Simulation summary

With r²SCAN, we obtain for ZnBeS2 (Cm) an elastic constant C44 of 58.0 GPa, an elastic constant C55 of 51.6 GPa, an elastic constant C66 of 38.1 GPa, an elastic constant C15 of 4.9 GPa, an elastic constant C25 of 11.9 GPa and an elastic constant C35 of -18.1 GPa.
Calculations on čejkaite (Na4UO2(CO3)3) (Cc) with r²SCAN yield an elastic constant C11 of 97.8 GPa, an elastic constant C12 of 37.7 GPa, an elastic constant C13 of 20.0 GPa, an elastic constant C22 of 101 GPa, an elastic constant C23 of 19.3 GPa and an elastic constant C33 of 64.9 GPa.
With r2SCAN and PBEsol+U, we obtain for Zn4MnSe5 (Cm) an elastic constant C44 of 31.8 GPa, an elastic constant C55 of 26.6 GPa, an elastic constant C66 of 19.7 GPa, an elastic constant C15 of 3.3 GPa, an elastic constant C25 of 7.5 GPa and an elastic constant C35 of -10.7 GPa.
With r2SCAN+rVV10 and r2SCAN, we obtain for Mg2ZnTe3 (Cc) an elastic constant C44 of 14.4 GPa, an elastic constant C55 of 13.8 GPa, an elastic constant C66 of 18.0 GPa, an elastic constant C15 of 6.3 GPa, an elastic constant C25 of -5.6 GPa and an elastic constant C35 of -0.1 GPa.
Calculations on C5H11CoNO7S (P21) with r2SCAN+rVV10 and HSE06 yield an elastic constant C46 of -0.6 GPa.
With r²SCAN, we obtain for CuGe2P3 (Cc) an elastic constant C46 of -14.6 GPa.
With r2SCAN+rVV10 and HSE06, we obtain for Mg4MnTe5 (I-4) an elastic constant C16 of 5.1 GPa.
With r2SCAN+U and HSE06, we obtain for TaMo2O8 (Cm) an elastic constant C44 of 16.4 GPa, an elastic constant C55 of 48.1 GPa, an elastic constant C66 of 36.2 GPa, an elastic constant C15 of 45.1 GPa, an elastic constant C25 of -5.5 GPa and an elastic constant C35 of 25.0 GPa.
With r²SCAN, we obtain for BaHfSi3O9 (P-6c2) an elastic constant C11 of 177 GPa, an elastic constant C12 of 69.1 GPa, an elastic constant C13 of 81.5 GPa, an elastic constant C33 of 196 GPa and an elastic constant C44 of 54.6 GPa.
Calculations on CsSmSiS4 (P212121) with r2SCAN+rVV10 and r2SCAN yield an elastic constant C11 of 48.3 GPa, an elastic constant C12 of 15.6 GPa, an elastic constant C13 of 12.1 GPa, an elastic constant C22 of 67.1 GPa, an elastic constant C23 of 11.7 GPa and an elastic constant C33 of 49.3 GPa.
Calculations on LiTcO4·3H2O (P63mc) with r2SCAN+rVV10 and r2SCAN yield an elastic constant C11 of 72.2 GPa, an elastic constant C12 of 28.1 GPa, an elastic constant C13 of 11.2 GPa, an elastic constant C33 of 34.1 GPa and an elastic constant C44 of 13.3 GPa.
With r2SCAN+U and HSE06, we obtain for ZrTiMoO6 (Pc) an elastic constant C46 of -1.1 GPa.
With r2SCAN+rVV10 and r2SCAN, we obtain for Al4(P2S6)3 (C2) an elastic constant C11 of 125 GPa, an elastic constant C12 of 30.3 GPa, an elastic constant C13 of 3.9 GPa, an elastic constant C22 of 126 GPa, an elastic constant C23 of 3.9 GPa and an elastic constant C33 of 35.4 GPa.
Calculations on ZnZrNb2O8 (P2) with r²SCAN yield an elastic constant C46 of -10.2 GPa.
Calculations on CuNiV4O12 (C2) with r2SCAN+U and HSE06 yield an elastic constant C44 of 29.9 GPa, an elastic constant C55 of 34.9 GPa, an elastic constant C66 of 47.9 GPa, an elastic constant C15 of -6.9 GPa, an elastic constant C25 of -9.9 GPa and an elastic constant C35 of -6.4 GPa.
With r²SCAN, we obtain for Ba5(BO3)3(CN) (C2221) an elastic constant C44 of 19.4 GPa, an elastic constant C55 of 22.0 GPa and an elastic constant C66 of 16.3 GPa.